Relaxed structures from a DFT study of these cases:
- an N vacancy with added 2 H near the interface of SiO2 on the polar faces of GaN
- an N vacancy near the interface of SiO2 on the polar faces of GaN

They can include metastable forms and reference structures, such as a clean host or a free molecule. Learned potentials proposed many of the starting structures, and made any amorphous part.

A periodic cell (Ga79H8N74O73Si33, charge +5), relaxed in r2SCAN:
267
Lattice="11.4786 0 0 -0.4415 11.4701 0 0.483 -0.349 25.1699" pbc="T T T"
N 8.441 7.214 0.478
N 2.349 8.773 0.566
N 4.582 11.118 0.628
N 9.389 4.184 0.678
N 6.246 4.895 0.744
N 3.22 5.722 0.724
N 0.121 6.471 0.749
N 5.389 8.011 0.677
N 1.913 0.398 0.766
N 10.33 1.176 0.848
N 1.023 3.446 0.809
N 10.726 9.55 0.804
N 7.709 10.351 0.844
N 7.201 1.934 0.875
N 4.112 2.71 0.984
Ga 8.017 5.429 1.223
Ga 10.248 7.726 1.212
Ga 11.13 4.711 1.327
Ga 1.888 7.052 1.304
Ga 7.176 8.546 1.289
Ga 4.061 9.349 1.253
Ga 1.076 10.03 1.268
Ga 6.747 0.128 1.358
Ga 3.711 0.871 1.352
Ga 0.598 1.658 1.407
Ga 8.99 2.424 1.373
Ga 2.765 3.982 1.431
Ga 4.992 6.202 1.368
Ga 9.461 10.884 1.433
Ga 5.883 3.188 1.499
N 8.05 5.485 3.246
N 6.736 0.132 3.334
N 3.67 0.889 3.336
N 11.141 4.699 3.308
N 4.974 6.253 3.323
N 1.898 7.021 3.294
N 10.246 7.77 3.289
N 7.167 8.532 3.264
N 4.095 9.318 3.261
N 1.022 10.063 3.285
N 0.588 1.671 3.361
N 8.944 2.439 3.352
N 5.862 3.192 3.431
N 2.759 3.974 3.378
N 9.411 10.846 3.399
Ga 0.137 6.478 3.84
Ga 1.906 0.382 3.92
Ga 10.29 1.191 3.947
Ga 9.368 4.229 3.926
Ga 8.461 7.248 3.863
Ga 5.395 8.042 3.915
Ga 2.349 8.799 3.91
Ga 10.746 9.566 3.865
Ga 7.61 10.32 3.902
Ga 4.535 11.083 3.949
Ga 7.187 1.905 3.976
Ga 4.081 2.676 3.98
Ga 0.996 3.455 3.97
Ga 6.301 4.99 3.955
Ga 3.214 5.756 3.96
N 1.885 0.394 5.894
N 10.271 1.196 5.923
N 7.161 1.92 5.941
N 0.98 3.459 5.935
N 9.361 4.248 5.917
N 6.286 5.002 5.933
N 3.209 5.762 5.931
N 0.13 6.485 5.897
N 8.466 7.268 5.916
N 5.401 8.037 5.912
N 2.34 8.796 5.901
N 7.588 10.326 5.88
N 4.516 11.085 5.934
N 4.068 2.696 5.955
N 10.729 9.569 5.998
Ga 10.26 7.749 6.141
Ga 9.329 10.891 6.42
Ga 6.718 0.139 6.532
Ga 3.638 0.903 6.537
Ga 0.579 1.664 6.527
Ga 8.916 2.459 6.513
Ga 5.842 3.214 6.537
Ga 2.741 3.986 6.542
Ga 11.128 4.705 6.537
Ga 1.894 7.027 6.533
Ga 7.144 8.569 6.517
Ga 1.082 10.1 6.496
Ga 8.028 5.478 6.557
Ga 4.966 6.261 6.573
Ga 4.093 9.306 6.561
N 9.35 10.871 8.406
N 6.727 0.135 8.511
N 3.613 0.902 8.51
N 0.581 1.643 8.505
N 8.892 2.468 8.48
N 5.833 3.233 8.518
N 2.704 4.007 8.503
N 11.108 4.706 8.541
N 1.867 7.03 8.506
N 7.147 8.577 8.51
N 1.023 10.094 8.525
N 8.012 5.503 8.579
N 4.963 6.261 8.575
N 4.069 9.302 8.566
Ga 10.701 9.603 8.588
Ga 10.248 1.195 8.991
Ga 7.13 1.932 9.114
Ga 4.037 2.722 9.053
Ga 0.988 3.412 9.143
Ga 9.329 4.212 9.138
Ga 0.17 6.45 9.126
Ga 8.402 7.289 9.062
N 10.246 7.85 9.082
Ga 7.63 10.357 9.123
Ga 4.509 11.125 9.105
Ga 1.888 0.395 9.224
Ga 6.238 4.974 9.244
Ga 3.187 5.754 9.204
Ga 5.406 8.034 9.181
Ga 2.291 8.783 9.185
N 10.219 1.192 10.878
N 3.99 2.767 10.947
N 7.098 1.925 11.086
N 3.169 5.764 11.145
N 0.103 6.432 11.126
O 8.397 7.285 11.129
Ga 10.299 7.816 11.119
N 7.75 10.356 11.073
N 4.503 11.135 11.093
N 0.921 3.358 11.185
N 9.305 4.22 11.2
N 5.455 8.059 11.212
N 2.302 8.768 11.166
N 1.914 0.377 11.299
N 6.248 4.972 11.355
Ga 11.112 4.668 11.509
Ga 4.081 9.341 11.493
Ga 6.746 0.138 11.703
Ga 3.733 1.041 11.726
Ga 0.431 1.54 11.74
Ga 8.872 2.364 11.677
Ga 5.708 3.092 11.739
Ga 9.477 10.975 11.702
Ga 2.722 3.97 11.809
Ga 8.024 5.483 11.832
Ga 4.871 6.281 11.943
Ga 1.857 6.973 11.933
Ga 7.134 8.726 11.888
N 10.711 9.48 11.94
Ga 1.17 10.069 12.075
H 10.593 9.335 12.952
O 11.001 0.476 13.19
O 4.893 1.9 13.165
H 2.711 3.842 13.327
O 6.228 10.844 13.327
O 8.811 1.921 13.436
H 1.603 6.894 13.436
O 8.729 6.231 13.546
O 4.819 6.531 13.733
H 8.327 7.153 13.71
O 7.656 8.707 13.668
O 1.524 9.831 13.823
Si 9.81 0.949 14.248
Si 7.212 10.15 14.398
O 8.592 11.025 14.628
Si 4.98 2.264 14.775
O 6.109 3.46 14.808
O 10.135 4.282 14.778
Si 9.246 5.591 15.046
O 3.768 10.432 14.995
Si 3.958 6.644 15.098
O 2.992 7.944 15.055
Si 2.473 9.467 15.067
O 2.977 5.346 15.239
O 3.538 2.747 15.332
O 10.501 1.729 15.468
O 5.59 1.051 15.625
O 0.981 3.509 15.566
O 10.18 6.746 15.701
O 6.31 10.087 15.738
O 7.85 5.28 15.772
Si 10.893 3.25 15.858
Si 2.538 3.923 15.869
Si 4.938 10.955 15.995
Si 6.872 4.005 16.139
O 4.944 6.798 16.391
O 1.687 9.718 16.468
O 7.831 2.899 16.808
O 8.997 8.772 16.77
O 10.694 10.605 16.858
Si 10.013 7.562 17.103
O 5.749 4.468 17.187
O 10.299 3.505 17.357
O 2.6 4.06 17.45
Si 0.536 9.94 17.525
O 4.444 10.836 17.508
Si 9.276 10.172 17.561
Si 5.367 5.962 17.723
O 8.067 11.192 17.744
O 0.035 8.139 17.849
Si 8.837 3.184 18.072
O 9.415 6.552 18.146
O 6.701 6.526 18.478
O 4.097 5.85 18.719
Si 2.761 4.921 18.795
O 0.937 10.809 18.793
O 8.307 4.439 18.943
Si 4.917 -0.066 19.031
O 8.758 1.912 19.046
O 1.449 5.917 18.952
Si 8.149 6.042 19.038
O 9.748 9.686 19.032
Si 8.024 0.469 19.153
O 3.981 1.256 19.193
O 6.436 0.455 19.274
Si 0.807 7.333 19.357
O 1.948 8.395 19.683
O 2.898 3.782 19.908
O 3.987 10.126 19.919
Si 1.246 -0.017 20.319
Si 3.197 2.226 20.26
O 1.734 1.51 20.399
O 11.101 7.178 20.442
O 8.167 11.16 20.446
O 8.46 6.676 20.486
Si 9.532 10.316 20.522
Si 2.799 9.377 20.735
O 11.198 -0.153 20.824
O 1.752 10.518 21.212
Si 9.688 7.411 21.258
O 9.468 9 21.43
O 4.115 2.349 21.574
O 3.19 8.493 22.011
O 5.315 0.118 22.349
Si 4.849 1.587 22.783
O 9.631 6.817 22.781
O 5.497 8.991 23.417
O 4.978 4.701 23.471
O 11.056 4.672 23.521
O 1.148 0.71 23.55
O 9.896 2.249 23.581
O 6.047 2.349 23.573
O 8.393 4.468 23.638
O 2.309 4.988 23.576
O 6.891 6.579 23.62
O 1.259 7.66 23.558
Si 2.666 8.454 23.602
O 7.712 -0.252 23.826
O 4.072 7.048 23.846
O 8.169 8.63 23.805
O 2.514 10.095 23.792
O 9.836 10.607 23.788
Ga 5.511 10.743 23.796
O 3.655 1.243 23.896
Ga 6.614 4.086 23.947
Ga 0.786 5.931 23.939
Si 8.47 7.045 23.9
Ga 10.894 0.825 24.023
Si 9.826 3.788 24.015
Si 3.731 5.403 24.108
Si 5.671 7.593 24.086
Si 2.496 0.135 24.154
Si 8.374 10.159 24.232
H 7.631 1.556 25.018
H 1.558 3.108 24.954
H 11.153 9.29 24.951
H 4.646 2.37 25.136

A periodic cell (Ga79H8N74O73Si33, charge +5), relaxed in r2SCAN:
267
Lattice="11.4786 0 0 -0.4415 11.4701 0 0.483 -0.349 25.1699" pbc="T T T"
H 4.124 2.712 0.001
N 8.417 7.211 0.463
N 2.318 8.766 0.575
N 9.361 4.183 0.702
N 5.361 7.997 0.705
N 4.554 11.108 0.659
N 1.883 0.392 0.797
N 0.99 3.44 0.847
N 6.217 4.887 0.773
N 3.188 5.713 0.756
N 0.096 6.463 0.765
N 10.701 9.546 0.811
N 7.684 10.335 0.848
N 10.299 1.169 0.877
N 7.17 1.923 0.905
N 4.078 2.702 1.02
Ga 7.989 5.434 1.241
Ga 10.22 7.722 1.232
Ga 1.854 7.045 1.336
Ga 7.155 8.531 1.306
Ga 4.031 9.336 1.28
Ga 1.042 10.022 1.298
Ga 6.725 0.112 1.383
Ga 3.68 0.862 1.386
Ga 0.567 1.651 1.441
Ga 8.959 2.42 1.397
Ga 11.1 4.713 1.367
Ga 4.959 6.191 1.401
Ga 5.852 3.18 1.529
Ga 2.732 3.975 1.467
Ga 9.434 10.869 1.455
N 11.106 4.699 3.345
N 8.011 5.482 3.266
N 1.852 7.014 3.326
N 10.207 7.759 3.269
N 7.131 8.517 3.282
N 4.053 9.305 3.293
N 0.982 10.048 3.311
N 6.699 0.116 3.36
N 3.631 0.879 3.373
N 0.554 1.661 3.396
N 8.908 2.427 3.376
N 2.723 3.969 3.415
N 4.929 6.244 3.356
N 9.377 10.829 3.415
N 5.823 3.184 3.463
Ga 9.327 4.223 3.941
Ga 0.076 6.493 3.902
Ga 8.448 7.246 3.905
Ga 5.361 8.032 3.942
Ga 2.305 8.787 3.945
Ga 10.702 9.529 3.92
Ga 7.579 10.303 3.92
Ga 1.865 0.361 3.951
Ga 10.252 1.17 3.964
Ga 7.149 1.893 3.993
Ga 4.04 2.67 4.012
Ga 0.958 3.449 3.999
Ga 6.265 4.987 3.979
Ga 3.166 5.754 3.995
Ga 4.497 11.068 3.976
N 1.843 0.371 5.936
N 10.232 1.173 5.944
N 9.311 4.23 5.935
N 0.073 6.486 5.927
N 8.424 7.259 5.909
N 7.551 10.31 5.904
N 7.114 1.905 5.958
N 4.019 2.689 5.994
N 0.946 3.444 5.97
N 6.231 4.994 5.966
N 3.157 5.759 5.976
N 5.349 8.026 5.954
N 2.292 8.78 5.953
N 10.689 9.546 5.97
N 4.47 11.069 5.972
Ga 10.196 7.733 6.439
Ga 9.309 10.854 6.425
Ga 6.681 0.12 6.543
Ga 0.534 1.648 6.546
Ga 8.876 2.434 6.514
Ga 11.085 4.697 6.531
Ga 7.109 8.544 6.528
Ga 1.01 10.073 6.517
Ga 3.593 0.893 6.565
Ga 5.8 3.201 6.554
Ga 2.699 3.987 6.584
Ga 7.984 5.484 6.555
Ga 4.91 6.25 6.612
Ga 1.83 7.011 6.579
Ga 4.039 9.292 6.6
N 9.314 10.84 8.434
N 6.682 0.12 8.524
N 3.569 0.906 8.547
N 0.538 1.632 8.532
N 8.851 2.423 8.48
N 5.79 3.219 8.539
N 11.057 4.68 8.543
N 10.162 7.77 8.489
N 7.101 8.558 8.534
N 2.665 4.03 8.568
N 7.968 5.499 8.586
N 4.891 6.247 8.646
N 1.781 7.011 8.601
N 4.008 9.287 8.639
Ga 10.653 9.57 8.647
N 0.972 10.065 8.611
Ga 10.207 1.161 9.009
Ga -0.008 6.486 9.035
Ga 7.091 1.916 9.119
Ga 3.995 2.73 9.086
Ga 0.941 3.411 9.141
Ga 9.272 4.176 9.094
Ga 8.402 7.291 9.06
Ga 7.582 10.34 9.125
Ga 4.468 11.126 9.116
Ga 1.844 0.386 9.244
Ga 6.211 4.963 9.236
Ga 5.375 8.022 9.204
Ga 3.112 5.777 9.313
Ga 2.235 8.751 9.264
N 10.193 1.124 10.905
N 3.95 2.802 10.987
N 11.21 6.438 11.013
N 7.07 1.919 11.092
N 9.248 4.143 11.121
O 8.361 7.308 11.097
N 7.695 10.348 11.078
N 4.485 11.163 11.112
N 0.89 3.368 11.195
N 1.878 0.37 11.309
N 3.149 5.83 11.346
H 0.665 6.713 11.277
N 5.429 8.056 11.257
N 2.304 8.778 11.32
N 6.271 4.944 11.352
Ga 11.017 4.597 11.464
Ga 4.095 9.384 11.49
Ga 6.724 0.146 11.71
Ga 3.692 1.053 11.743
Ga 8.845 2.323 11.674
Ga 9.421 10.915 11.74
Ga 0.4 1.541 11.758
Ga 5.692 3.078 11.759
Ga 8.05 5.448 11.8
Ga 2.672 3.978 11.88
Ga 4.97 6.246 11.946
Ga 7.114 8.715 11.903
Ga 10.043 7.578 12.031
Ga 1.099 10.092 12.117
N 10.621 9.409 12.215
Ga 2.268 7.187 12.469
O 11.086 0.534 13.225
O 4.839 1.86 13.164
O 9.286 6.215 13.196
H 10.58 9.564 13.234
H 0.992 6.819 13.26
H 2.566 3.75 13.382
O 6.289 11.134 13.426
O 8.915 2.024 13.459
O 7.638 8.874 13.642
O 5.003 6.327 13.768
O 1.491 9.948 13.874
Si 9.892 1.026 14.266
O 3.065 7.915 14.401
Si 7.257 10.29 14.395
O 6.176 3.425 14.633
O 8.683 11.094 14.63
Si 5.006 2.274 14.747
O 10.29 4.315 14.753
Si 9.442 5.683 14.776
Si 4.019 6.642 14.996
Si 2.541 9.434 14.952
O 3.87 10.329 14.959
O 2.935 5.446 15.189
O 3.611 2.858 15.311
O 7.927 5.387 15.259
O 10.559 1.776 15.519
O 1.05 3.527 15.647
O 10.321 6.804 15.575
O 5.527 1.073 15.664
Si 6.96 4.187 15.843
O 6.389 10.184 15.763
Si 10.948 3.304 15.888
Si 2.589 3.991 15.86
Si 4.97 10.96 15.997
O 4.765 7.081 16.368
O 1.874 9.383 16.427
O 7.871 3.144 16.658
O 9.122 8.784 16.705
O 5.812 4.785 16.799
O 10.928 10.499 16.759
Si 10.114 7.548 17.009
O 10.313 3.595 17.362
O 2.748 4.159 17.422
Si 0.724 9.79 17.473
Si 9.477 10.178 17.472
O 4.404 10.782 17.478
O 8.768 -0.205 17.634
Si 5.407 6.155 17.581
O 0.137 8.069 17.83
Si 8.806 3.31 17.991
O 9.468 6.516 18.002
O 6.769 6.695 18.291
O 4.245 5.9 18.673
O 1.139 10.736 18.688
Si 2.919 4.956 18.796
O 8.664 2.006 18.908
O 8.239 4.534 18.891
Si 8.172 6.146 18.922
Si 5.02 -0.155 19.011
Si 8.152 0.478 19.023
O 1.583 5.902 19.017
O 9.893 9.682 18.957
O 6.578 0.271 19.12
O 4.178 1.218 19.234
Si 0.877 7.295 19.394
O 1.986 8.388 19.726
O 3.119 3.782 19.856
O 4.105 10.038 19.911
Si 1.397 -0.014 20.189
O 1.843 1.53 20.21
Si 3.329 2.214 20.224
O 8.782 -0.234 20.332
O 8.475 6.818 20.348
O 11.125 7.134 20.419
Si 9.669 10.341 20.434
O 11.355 -0.147 20.697
Si 2.881 9.37 20.755
Si 9.704 7.447 21.213
O 1.899 10.594 21.154
O 9.576 9.049 21.378
O 4.114 2.329 21.614
O 3.197 8.502 22.057
O 5.303 0.096 22.375
O 9.562 6.813 22.708
Si 4.84 1.563 22.823
O 4.951 4.676 23.504
O 11.008 4.697 23.533
O 5.474 8.982 23.459
O 1.128 0.748 23.582
O 6.035 2.327 23.613
O 9.876 2.257 23.602
O 2.287 4.965 23.602
O 6.862 6.584 23.628
O 1.238 7.64 23.555
Si 2.631 8.453 23.643
O 8.36 4.466 23.658
O 7.693 -0.253 23.842
O 8.174 8.637 23.771
O 2.43 10.09 23.805
O 9.82 10.621 23.795
Ga 5.496 10.733 23.834
O 3.645 1.219 23.93
O 4.05 7.026 23.872
Si 8.445 7.049 23.879
Si 9.797 3.794 24.039
Ga 6.589 4.07 23.982
Ga 0.769 5.917 23.969
Ga 10.872 0.836 24.058
Si 3.706 5.385 24.14
Si 5.639 7.577 24.116
Si 2.461 0.137 24.185
Si 8.361 10.157 24.237
H 7.595 1.548 25.048
H 1.525 3.101 24.992
H 11.133 9.292 24.96

A periodic cell (Ga79H6N75O73Si33), relaxed in r2SCAN:
266
Lattice="11.4786 0 0 -0.4415 11.4701 0 0.483 -0.349 25.1699" pbc="T T T"
N 2.309 8.81 0.433
N 8.443 7.21 0.466
N 4.572 11.121 0.621
N 9.372 4.184 0.69
N 6.239 4.883 0.744
N 3.207 5.719 0.723
N 0.107 6.473 0.725
N 5.393 8.006 0.68
N 1.884 0.45 0.805
N 0.998 3.457 0.84
N 10.707 9.564 0.794
N 7.703 10.347 0.823
N 10.301 1.181 0.88
N 7.187 1.923 0.893
N 4.101 2.716 0.984
Ga 10.242 7.736 1.245
Ga 4.053 9.342 1.229
Ga 8.007 5.44 1.261
Ga 1.871 7.056 1.285
Ga 7.183 8.54 1.318
Ga 1.038 10.068 1.289
Ga 6.745 0.113 1.395
Ga 3.698 0.88 1.381
Ga 8.969 2.429 1.432
Ga 11.112 4.73 1.371
Ga 4.982 6.197 1.381
Ga 0.556 1.683 1.483
Ga 5.872 3.185 1.53
Ga 2.748 3.985 1.454
Ga 9.444 10.881 1.479
N 8.044 5.493 3.249
N 10.233 7.771 3.232
N 4.073 9.312 3.225
N 6.735 0.116 3.347
N 3.655 0.884 3.345
N 11.129 4.715 3.32
N 4.965 6.249 3.317
N 1.879 7.038 3.26
N 7.172 8.53 3.269
N 1.007 10.064 3.261
N 0.566 1.668 3.406
N 8.938 2.431 3.382
N 5.852 3.186 3.442
N 2.745 3.971 3.381
N 9.402 10.84 3.401
Ga 0.098 6.515 3.914
Ga 8.491 7.256 3.94
Ga 5.395 8.044 3.928
Ga 2.326 8.81 3.94
Ga 10.727 9.535 3.944
Ga 1.887 0.366 3.976
Ga 10.272 1.163 4.029
Ga 7.177 1.897 4.017
Ga 4.065 2.676 4.016
Ga 0.977 3.463 4.009
Ga 9.358 4.234 3.97
Ga 6.301 4.994 3.988
Ga 3.194 5.765 3.968
Ga 7.622 10.309 3.972
Ga 4.526 11.072 3.971
N 1.868 0.371 5.929
N 0.968 3.453 5.938
N 9.352 4.235 5.917
N 6.285 4.995 5.932
N 3.201 5.755 5.912
N 0.102 6.509 5.882
N 8.488 7.267 5.899
N 5.402 8.042 5.896
N 2.323 8.817 5.902
N 10.727 9.546 5.897
N 7.618 10.316 5.923
N 4.523 11.08 5.93
N 10.266 1.154 5.976
N 7.157 1.908 5.951
N 4.053 2.686 5.963
Ga 1.872 7.028 6.532
Ga 6.736 0.119 6.574
Ga 3.628 0.882 6.569
Ga 0.572 1.667 6.592
Ga 8.921 2.447 6.558
Ga 5.837 3.207 6.566
Ga 2.719 3.984 6.575
Ga 11.123 4.724 6.561
Ga 8.038 5.498 6.604
Ga 4.962 6.262 6.581
Ga 10.254 7.78 6.553
Ga 7.169 8.538 6.569
Ga 4.086 9.3 6.582
Ga 0.989 10.07 6.594
Ga 9.398 10.807 6.559
N 6.74 0.126 8.527
N 3.618 0.887 8.52
N 0.583 1.666 8.549
N 8.901 2.449 8.486
N 5.819 3.214 8.51
N 2.679 3.996 8.514
N 11.108 4.706 8.505
N 4.963 6.259 8.541
N 1.882 7.032 8.462
N 10.248 7.781 8.501
N 7.175 8.548 8.523
N 9.417 10.795 8.508
N 8.018 5.494 8.562
N 4.094 9.302 8.556
N 0.986 10.079 8.571
Ga 10.244 1.16 9.036
Ga 7.143 1.933 9.143
Ga 4.019 2.72 9.073
Ga 0.118 6.5 9.082
Ga 4.524 11.118 9.137
Ga 1.88 0.384 9.248
Ga 0.933 3.463 9.245
Ga 9.35 4.215 9.19
Ga 6.251 4.972 9.243
Ga 3.181 5.76 9.183
Ga 8.494 7.277 9.203
Ga 5.442 8.02 9.2
Ga 2.302 8.781 9.168
Ga 10.722 9.513 9.247
Ga 7.65 10.328 9.171
N 10.207 1.174 10.912
N 3.952 2.753 10.956
N 0.168 6.495 10.952
N 7.099 1.936 11.09
N 9.313 4.197 11.137
N 3.186 5.757 11.1
N 8.476 7.277 11.142
N 2.339 8.787 11.125
N 7.711 10.359 11.113
N 4.515 11.135 11.124
N 6.204 4.941 11.243
N 5.466 8.049 11.213
N 1.903 0.394 11.302
N 0.845 3.443 11.28
N 10.762 9.456 11.288
Ga 4.102 9.323 11.48
Ga 6.777 0.143 11.721
Ga 3.724 1.035 11.744
Ga 0.409 1.57 11.723
Ga 8.89 2.399 11.693
Ga 5.697 3.111 11.71
Ga 9.513 10.886 11.675
Ga 2.683 3.996 11.808
Ga 11.02 4.865 11.806
Ga 8 5.484 11.816
Ga 1.851 6.978 11.814
Ga 10.282 7.547 11.812
Ga 4.897 6.255 11.892
Ga 7.261 8.599 11.877
Ga 1.059 10.024 11.951
O 10.955 0.286 13.185
O 4.873 1.968 13.178
O 10.409 6.116 13.17
H 2.757 3.946 13.333
H 1.66 6.911 13.329
O 8.895 1.908 13.445
O 6.253 11.282 13.472
O 8.029 5.622 13.593
O 4.767 6.411 13.698
O 7.505 8.937 13.664
O 1.476 9.82 13.719
Si 9.841 0.896 14.258
Si 7.142 10.327 14.408
Si 9.333 5.591 14.587
O 10.186 4.172 14.737
Si 5.04 2.366 14.765
O 6.239 3.475 14.755
O 8.547 11.094 14.833
O 3.115 8.059 14.941
Si 2.441 9.517 14.951
O 3.652 10.597 14.956
Si 3.967 6.686 15.053
O 3.615 2.921 15.308
O 2.89 5.49 15.348
O 10.648 1.666 15.426
O 10.194 6.744 15.549
O 1.026 3.512 15.62
O 5.492 1.159 15.725
O 6.193 10.175 15.734
Si 10.916 3.222 15.813
Si 2.549 4 15.873
O 8.178 5.233 15.898
Si 7.069 4.074 16.036
Si 4.841 11.046 15.972
O 4.957 6.855 16.359
O 1.663 9.675 16.38
O 7.83 2.838 16.793
O 8.954 8.687 16.77
O 10.684 10.52 16.823
Si 9.971 7.445 16.942
O 5.873 4.519 17.062
O 10.345 3.392 17.352
O 2.662 4.046 17.473
Si 0.533 9.852 17.463
Si 9.263 10.094 17.507
O 4.349 10.83 17.497
Si 5.461 5.973 17.625
O 8.069 11.127 17.734
O 0.099 8.121 17.847
Si 8.86 3.141 18.01
O 9.541 6.509 18.134
O 6.789 6.54 18.412
O 4.219 5.826 18.679
O 0.959 10.757 18.721
Si 2.86 4.937 18.778
O 8.364 4.401 18.923
Si 4.914 -0.104 19.015
O 8.746 1.877 19.024
O 1.56 5.951 18.96
Si 8.228 6.007 18.953
O 9.746 9.639 18.996
Si 8.035 0.429 19.114
O 4.009 1.237 19.214
O 6.444 0.382 19.253
Si 0.834 7.342 19.328
O 1.958 8.387 19.803
O 2.987 3.804 19.92
O 4.008 10.097 19.95
Si 1.249 -0.002 20.203
Si 3.201 2.226 20.235
O 1.708 1.544 20.268
O 8.502 6.653 20.422
O 11.14 7.136 20.429
O 8.18 11.125 20.422
Si 9.549 10.283 20.467
O 11.213 -0.165 20.739
Si 2.795 9.421 20.799
Si 9.714 7.378 21.218
O 1.778 10.625 21.164
O 9.522 8.977 21.401
O 4.061 2.277 21.596
O 3.134 8.654 22.186
O 5.269 0.047 22.373
O 9.627 6.781 22.744
Si 4.833 1.532 22.793
O 5.578 8.972 23.425
O 6.08 2.258 23.544
O 4.917 4.491 23.506
O 11.037 4.626 23.518
O 1.111 7.653 23.517
O 1.102 1.035 23.648
O 9.8 2.24 23.594
O 8.364 4.443 23.628
O 2.308 5.022 23.56
O 6.925 6.571 23.618
Si 2.391 8.605 23.681
O 7.746 -0.262 23.784
O 4.209 6.918 23.807
O 8.25 8.632 23.77
O 2 10.184 23.793
O 9.865 10.636 23.778
Ga 5.552 10.72 23.811
O 3.651 1.205 23.919
Ga 0.757 5.9 23.947
Si 8.496 7.044 23.891
Si 9.79 3.777 24.039
Ga 6.602 4.019 23.97
Ga 10.84 0.87 24.082
Si 3.752 5.366 24.104
Si 5.69 7.561 24.087
Si 2.371 0.266 24.213
Si 8.405 10.156 24.224
H 11.127 9.315 24.946
H 7.633 1.546 25.037
H 1.506 3.078 24.986
H 4.633 2.382 25.138
